Simulation summary

When a vacuum-separated Hf₀.₅Zr₀.₅O₂ (100) slab containing 8 cation planes and constructed from the tetragonal structure (space group P42/nmc) ((hkl) in the 3.6 × 3.6 × 5.2 Å cell setting, Hf/Zr ordered in alternate planes, 2×1 in-plane supercell, no adsorbates) is calculated with r2SCAN on r2SCAN+rVV10 geometries (remark: not checked against measurements; it may have no barrier to the lower form; only metastable), the surface energy per unit area (mean of both faces) is 1.7 J/m2, the E_rel (reference: bulk monoclinic P21/c) is 602.3 meV per cation and the absolute difference in E_vac between the top and bottom surfaces is 1.51 eV.
When a free-standing (101) film of 6 cation layers cut from polar orthorhombic (Pca21) HfO2 (polar axis c, with 1 × (OH⁻ added on the positive face and H⁺ added on the negative face) per 36 Å² cell) is calculated with HSE06 on r2SCAN+rVV10 geometries (remark: not checked against measurements), the surface energy per unit area (mean of both faces, relative to the crystal and free H2O at 0 K) is 1.2 J/m2, the formation energy relative to monoclinic P21/c bulk and gas-phase H₂O at 0 K is 545.2 meV per cation, the energy of the uncleaved crystal above the bulk monoclinic phase (space group P21/c) is 72.4 meV per cation and the adsorption energy ΔE_ads of H₂O on the bare slab, normalized per pair of surface charges added (negative if stabilizing) is -3.076 eV.
We ran r2SCAN+rVV10 on a free-standing (111) film of 5 cation layers cut from polar orthorhombic (Pca21) ZrO2 (polar axis c, with 1 H2O taken up on each face and 1 × (H⁺ taken off on the positive face and H⁺ added on the negative face) per 46 Å² cell) (remark: not checked against measurements) and found that its surface energy per unit area (mean of both faces, relative to the crystal and free H2O at 0 K) is 0.9 J/m2, its formation energy relative to monoclinic P21/c bulk and gas-phase H₂O at 0 K is 298.4 meV per cation, its energy of the uncleaved crystal above the bulk monoclinic phase (space group P21/c) is 34.8 meV per cation and its ΔE per cell for H₂O uptake by the bare film (ΔE < 0 is favorable) is -3.803 eV.